DFT results

Within RPBE on rescaled r²SCAN geometries, one chlorine atom captured by a single vacancy in W (wolfram) (No. 223) (the lowest of the inequivalent W sites, vacancies in equilibrium, under 1 bar each of HCl and H2, if no compound forms) (remark: not checked against measurements) is found to have a log10 of the chlorine solubility (atoms per host atom) at 100 °C of -80.4, a log10 of the chlorine solubility (atoms per host atom) at 400 °C of -46.5 and a log10 of the chlorine solubility (atoms per host atom) at 800 °C of -30.7. Within r²SCAN+rVV10 on rescaled r²SCAN geometries, one chlorine atom captured by a single vacancy in Ag (metallic silver) (No. 225) (vacancies in equilibrium, under 1 bar each of HCl and H2, if no compound forms) (remark: not checked against measurements) is found to have a log10 of the chlorine solubility (atoms per host atom) at 100 °C of -15.1, a log10 of the chlorine solubility (atoms per host atom) at 400 °C of -10.1 and a log10 of the chlorine solubility (atoms per host atom) at 800 °C of -7.7. Within r²SCAN+rVV10 on rescaled r²SCAN geometries, Cl at an interstitial site in NbAl₃ (niobium trialuminide) (No. 139) (under 1 bar each of HCl and H2, if no compound forms) (remark: not checked against measurements) is found to have a log10 of the chlorine solubility (atoms per host atom) at 100 °C of -85.9, a log10 of the chlorine solubility (atoms per host atom) at 400 °C of -49.6 and a log10 of the chlorine solubility (atoms per host atom) at 800 °C of -32.7.